Calculated properties

r²SCAN+D3(BJ) run on monoclinic C₆H₄O₄ in P2₁/c, monoclinic finished: E_f = -0.25 eV per atom
LDA run on trigonal Ba3 Ca1 Ir2 O8 in P3̄m1, trigonal (remark: doubtful: it includes the strain energy of another functional's geometry) finished: E_f = -2.12 eV per atom
r²SCAN+D4 run on monoclinic Ag3 K1 Li2 O6 in C2/m, monoclinic (remark: doubtful: it includes the strain energy of another functional's geometry) finished: E_f = -0.81 eV per atom
SevenNet-0 (machine-learned potential) run on La2YIn3Te6 in C2/m finished: E_f = -1.06 eV per atom
RPA@PBEsol run on cubic Co7 Si1 in Fm3̄m, cubic (remark: doubtful: it includes the strain energy of another functional's geometry) finished: E_f = -0.11 eV per atom
r²SCAN run on orthorhombic Ir2 Mg1 Ni1 Zn2 Zr3 in Amm2, orthorhombic finished: E_f = -0.62 eV per atom
r²SCAN run on WHf3S4Se4 in Cc finished: E_f = -1.31 eV per atom
r²SCAN run on rhombohedral C4 Cl3 Co1 O4 Pb1 in R3, rhombohedral (remark: doubtful: it includes the strain energy of another functional's geometry) finished: E_f = -0.76 eV per atom
SevenNet-0 (machine-learned potential) run on tetragonal Ag1 Bi4 Pd3 Sr2 in P4̄m2, tetragonal finished: E_f = -0.55 eV per atom
PET-OMAD-S (machine-learned potential) run on tetragonal Al1 Lu3 Ru2 in P4/mmm, tetragonal finished: E_f = -0.44 eV per atom
PBEsol run on monoclinic Mn6 S4 Se1 Te1 in Cm, monoclinic (remark: not the ground state) finished: E_f = -0.23 eV per atom
PET-OMat-S (machine-learned potential) run on rhombohedral Hf2 N5 Nb1 Ti2 in R3̄m, rhombohedral finished: E_f = -1.63 eV per atom
r²SCAN+rVV10 run on tetragonal Cl1 Fe1 Mo1 S4 in P4/nmm, tetragonal finished: E_f = -0.47 eV per atom
LDA run on hexagonal Bi1 Br1 Se1 in P6₃mc, hexagonal finished: E_f = -0.67 eV per atom
SOGGA run on Hf2ZnAl in Amm2 finished: E_f = -0.30 eV per atom
HSE06 run on tetragonal Sn1 Te1 in I4/mmm, tetragonal (remark: doubtful: it includes the strain energy of another functional's geometry) finished: E_f = -0.21 eV per atom; vs observed: Sn1 Te1 (Fm-3m): formation enthalpy -60.67 kJ/mol